Simulation summary

Compound; Symmetry; Case; Theory; Remark; Result
ordered In₀.₅GaAl₀.₅S₃; #146; neutral S vacancy (site 2 of 2), 30-site supercell, all Δμ = 0 relative to the elemental phases; DFT (LDA); -; energy of formation 2.46 eV
ordered In₀.₇₅Al₀.₂₅P₀.₇₅Sb₀.₂₅; #25; -; DFT-PBEsol; -; harmonic mean of the directional hole effective masses 0.109 m0
willemite-II Si3N4; I-43d; O substituting for N, 1 in 16; DFT-PBEsol; doubtful; "net spin magnetic moment per cell 0.168 Bohr magnetons; maximum local spin moment 0.008 Bohr magnetons"
ordered CdSe₀.₅Te₀.₅; #160; neutral antisite Cd on the Te sublattice, 28-atom host supercell; DFT-PBEsol; -; "average outward displacement of the defect's nearest neighbors -0.041 Å; largest displacement of a host atom 0.337 Å"